Simulation summary

Li4Ge4As3P [R3m] by DFT-r2SCAN (remark: doubtful: the cell and its end members may not have kept one structure) -> E_mix (ref. LiGeP and LiGeAs, both R3m) 3.073 meV atom⁻¹